First-principles data

orthorhombic tungsten titanium carbide WTiC₂ (Pmm2), neutral vacant W site (Va_W), 32-atom cell, from the pure elements | BEEF-vdW (remark: doubtful: it includes the strain energy of another functional's geometry) | defect formation enthalpy ΔHf: 4.0 eV
monoclinic Ca-Mg-Ag compound Ca₃Mg₂Ag (C2/m), neutral Mg antisite on the Ca site (Mg_Ca) (next to 3 Ag, 6 Ca and 5 Mg), 36-atom cell, from the pure elements | optB88-vdW (remark: doubtful: it includes the strain energy of another functional's geometry) | defect formation enthalpy ΔHf: 0.4 eV
monoclinic InS₂Se₂Ta₂ (Cm), neutral vacant Se site (Va_Se), 35-atom cell, from the pure elements | vdW-DF-C09 (remark: doubtful: it includes the strain energy of another functional's geometry) | defect formation enthalpy ΔHf: 3.6 eV
Ba2GaBi5 (I4mm), neutral N interstitial, 32-atom cell, from the pure elements | mBEEF (remark: doubtful: it includes the strain energy of another functional's geometry) | defect formation enthalpy ΔHf: 1.0 eV